{"formula": "CaSn2F6", "sg": "Cmc21", "xc": "a switching path (energies and Berry phases in r2SCAN+rVV10)", "intrinsic ferroelectric switching field E_sw [MV/cm]": 44.3}
{"formula": "rhombohedral K2Sn(OH)6", "sg": "No. 148", "xc": "a symmetry test for polarity (on r2SCAN+rVV10's structure)", "intrinsic ferroelectric switching field E_sw [MV/cm]": 0.0}
{"formula": "orthorhombic Li3VS4", "sg": "No. 31", "xc": "a switching path (energies and Berry phases in r2SCAN)", "intrinsic ferroelectric switching field E_sw [MV/cm]": 42.8}
{"formula": "monoclinic KNaSn2O3", "sg": "No. 8", "xc": "a switching path (energies and Berry phases in PBEsol)", "intrinsic ferroelectric switching field E_sw [MV/cm]": 63.8}
{"formula": "NaLi2NbSe4", "sg": "P-1", "xc": "a symmetry test for polarity (on r2SCAN+rVV10's structure)", "intrinsic ferroelectric switching field E_sw [MV/cm]": 0.0}
{"formula": "H2SO4", "sg": "C2/c", "xc": "a symmetry test for polarity (on r2SCAN+D4's structure)", "intrinsic ferroelectric switching field E_sw [MV/cm]": 0.0}
{"formula": "monoclinic PbGe2Se2S", "sg": "No. 9", "xc": "a switching path (energies and Berry phases in r2SCAN+rVV10)", "intrinsic ferroelectric switching field E_sw [MV/cm]": 12.9}
{"formula": "CsPbF3", "sg": "R3c", "xc": "a switching path (energies and Berry phases in r2SCAN)", "intrinsic ferroelectric switching field E_sw [MV/cm]": 23.5}
{"formula": "orthorhombic CsLaNb2O7", "sg": "No. 26", "xc": "a switching path (energies and Berry phases in r2SCAN)", "intrinsic ferroelectric switching field E_sw [MV/cm]": 1.6}
{"formula": "GeF3", "sg": "P-1", "xc": "a symmetry test for polarity (on r2SCAN's structure)", "intrinsic ferroelectric switching field E_sw [MV/cm]": 0.0}
{"formula": "hexagonal NaBaBi", "sg": "No. 189", "xc": "a symmetry test for polarity (on r2SCAN+rVV10's structure)", "intrinsic ferroelectric switching field E_sw [MV/cm]": 0.0, "ideal switching field normalised to the depolarisation field P/ε0 [%]": 0.0, "ratio of the polar well depth to the switching barrier [%]": 0.0}
{"formula": "monoclinic LiTaSiO5", "sg": "No. 9", "xc": "a switching path (energies and Berry phases in r2SCAN)", "intrinsic ferroelectric switching field E_sw [MV/cm]": 14.3}
{"formula": "rhombohedral ScO(OH)", "sg": "No. 160", "xc": "a switching path (energies and Berry phases in r2SCAN+rVV10)", "intrinsic ferroelectric switching field E_sw [MV/cm]": 14.0}
{"formula": "rhombohedral GaO(OH)", "sg": "No. 160", "xc": "a switching path (energies and Berry phases in r2SCAN+rVV10)", "intrinsic ferroelectric switching field E_sw [MV/cm]": 7.6}
{"formula": "beta-CuI", "sg": "No. 186", "xc": "a switching path (energies and Berry phases in r2SCAN+rVV10)", "intrinsic ferroelectric switching field E_sw [MV/cm]": 33.9}
{"formula": "LiYF4", "sg": "P4/nbm", "xc": "a symmetry test for polarity (on r2SCAN's structure)", "intrinsic ferroelectric switching field E_sw [MV/cm]": 0.0}
{"formula": "monoclinic H5O2F", "sg": "No. 4", "xc": "a switching path (energies and Berry phases in r2SCAN+rVV10)", "intrinsic ferroelectric switching field E_sw [MV/cm]": 23.0}
{"formula": "orthorhombic Nb10O23I4", "sg": "No. 35", "xc": "a switching path (energies and Berry phases in r2SCAN+rVV10)", "intrinsic ferroelectric switching field E_sw [MV/cm]": 22.1}
{"formula": "NaLi2FeF6", "sg": "R3", "xc": "a switching path (energies and Berry phases in r2SCAN+U)", "intrinsic ferroelectric switching field E_sw [MV/cm]": 37.7}
{"formula": "polar corundum FeGaO3", "xc": "a switching path (energies and Berry phases in r2SCAN+U)", "intrinsic ferroelectric switching field E_sw [MV/cm]": 25.9}
{"formula": "orthorhombic PbSnF4", "sg": "No. 39", "xc": "a switching path (energies and Berry phases in r2SCAN+rVV10)", "intrinsic ferroelectric switching field E_sw [MV/cm]": 1.5}
{"formula": "monoclinic NaMoO3F", "sg": "No. 11", "xc": "a symmetry test for polarity (on r2SCAN's structure)", "intrinsic ferroelectric switching field E_sw [MV/cm]": 0.0}
{"formula": "triclinic PbHg2I6", "sg": "No. 1", "xc": "a switching path", "intrinsic ferroelectric switching field E_sw [MV/cm]": 7.3}
{"formula": "orthorhombic Li3SbS4", "sg": "No. 31", "xc": "a switching path (energies and Berry phases in r2SCAN+rVV10)", "intrinsic ferroelectric switching field E_sw [MV/cm]": 34.2, "ideal switching field normalised to the depolarisation field P/ε0 [%]": 5.19}